ZnAl2Te2Se2 [C2] by r2SCAN+rVV10 → m_e* at 2° from a 0.18 m₀, b-axis electron effective mass 0.30 m₀, effective electron mass at 2° to the ab-plane normal 0.35 m₀
Na2Ni3Se4 [Fmmm] by r2SCAN meta-GGA → m_e* along a 0.47 m₀, m_e*[001] 0.50 m₀, b-axis electron effective mass 1.1 m₀
ScSbTe3 [Pnma] by r2SCAN+rVV10 → b-axis electron effective mass 0.34 m₀, m_e*[001] 0.79 m₀, m_e* along a 2.0 m₀
Tl2PbNb2O7 [C2/m] by r2SCAN+rVV10 → m_e* along a 0.44 m₀, b-axis electron effective mass 0.55 m₀
Ba2CaGa2P4 [C2/m] by r2SCAN+rVV10 → b-axis electron effective mass 0.14 m₀, electron effective mass at 8° from the c axis 0.83 m₀, m_e* at 8° from the (100) plane normal 1.7 m₀
KNaVSe3 [C2/c] by r2SCAN+rVV10 → effective electron mass at 16° to the [10−1] direction 1.4 m₀, b-axis electron effective mass 6.6 m₀, effective electron mass at 13° to the [101] direction 7.3 m₀
CsYMnS3 [Cmcm] by r2SCAN+rVV10 → m_e*[001] 1.6 m₀, m_e* along a 2.0 m₀, b-axis electron effective mass 18 m₀
Cs2PtF6 [P-3m1] by r2SCAN meta-GGA → m_e* in the ab plane 5.3 m₀, m_e*[001] 16 m₀
RbWF6 [P-1] by r2SCAN+U → effective electron mass at 16° to the [1−10] direction 13 m₀, effective electron mass at 17° to the [110] direction 14 m₀, effective electron mass at 6° to the ab-plane normal 50 m₀
KSm(SO4)2·H2O [P21/c] by r2SCAN meta-GGA → m_e* at 8° from a 0.60 m₀, b-axis electron effective mass 0.62 m₀, effective electron mass at 8° to the ab-plane normal 0.68 m₀
LiCo2P3O10 [P21/m] by r2SCAN+U → b-axis electron effective mass 16 m₀
RbSrIrCl6 [P312] by r2SCAN+rVV10 → m_e* in the ab plane 5.7 m₀, m_e*[001] 3.0 m₀
ZnMn2F6 [P42/mnm] by r2SCAN+U → m_e* in the ab plane 0.52 m₀, m_e*[001] 0.49 m₀
Cs(O2)4 [Immm] by r2SCAN+rVV10 → b-axis electron effective mass 4.4 m₀, m_e* along a 5.7 m₀, m_e*[001] 6.0 m₀
SmMn2O5 [Pbam] by r2SCAN+U → m_e*[001] 2.0 m₀, m_e* along a 26 m₀, b-axis electron effective mass 33 m₀
La2S3 [Pnma] by r2SCAN+rVV10 → m_e*[001] 0.48 m₀, m_e* along a 0.51 m₀, b-axis electron effective mass 0.52 m₀